Computed values

C10H5Ag2N3O4 (space group Cc, No. 9); r²SCAN + spin-orbit coupling; spin-orbit-induced spin splitting in the valence band 2 meV; spin-splitting energy ΔE (CB) 0.00 meV